We ran HSE06 on ZrBi2PbO6 (Pmm2, #25) and found that its computed smallest direct gap is 2.252 eV.
We ran HSE06@PBE on ordered W0.5Mo0.5Te2 (Cm, #8) (at a pressure of 3 GPa) and found that its computed smallest direct gap is 1.341 eV.
When FeMgCaH6 (F-43m, #216) is calculated with GW (G0W0@PBE), the computed smallest direct gap is 2.662 eV.
When ordered PbHf0.5Ti0.5O3 (P4/mmm, #123) (at a pressure of 20 GPa) is calculated with PBE0, the computed smallest direct gap is 3.449 eV.
We ran r2SCAN on TiSiO4 (P21) (on the lattice of GeSiO4) and found that its computed smallest direct gap is 4.441 eV.
We ran HSE06@PBE on a 2D sheet of ordered Cd0.5Hg0.5Br2 (εyy = +3.2%, other strain components zero, y in-plane and ⊥ shortest lattice vector) and found that its computed smallest direct gap is 3.173 eV.
When unstrained GaN (hexagonal, P63mc) is measured, the band gap is 3.5 eV (0 K). We ran PBE0@PBE on wurtzite GaN (P63mc) (-1.2% biaxial strain in the (11-20) plane) and found that its computed smallest direct gap is 3.687 eV.
When AlB5P6 (P-6m2) is calculated with LDA, the computed smallest direct gap is 0.658 eV.
When Li4Cl3Br (Cmmm) is calculated with LDA, the computed smallest direct gap is 5.101 eV.
Measurements on WO3 (P21/c) at ambient pressure find a smallest direct gap of 3.5 eV (direct optical gap, photoelectrochemical). We ran HSE06 on h-tungsten trioxide (P6/mmm, #191) (at a pressure of 3 GPa) and found that its computed smallest direct gap is 2.518 eV.
Experimentally, unstrained Li3PO4 (γ, Pnma) has a band gap of 8.0 eV (single crystal). When γ-lithium phosphate (biaxially strained by -3% in the (001) plane, cell otherwise fixed) is calculated with HSE06@PBE, the computed smallest direct gap is 8.136 eV.
We ran PBE0@PBE on Pt3AlAgO8 (R3m, #160) and found that its computed smallest direct gap is 3.535 eV.
We ran PBE0@PBE on AlGaInAs3 (Cm, #8) (constrained to the InGaAlP3 lattice) and found that its computed smallest direct gap is 2.695 eV.
When InSc2N3 (P-3m1, #164) (uniaxial strain ε = +2% along [0001]) is calculated with GW (G0W0@PBE), the computed smallest direct gap is 3.093 eV.
When TiSn3S8 (R-3m) (+2.25% biaxial strain in the (0001) plane, other dimensions held) is calculated with PBE, the computed smallest direct gap is 0.572 eV.
We ran TPSS on AlBN2 (R3m, #160) (+2% isotropic strain within the (0001) plane) and found that its computed smallest direct gap is 4.019 eV.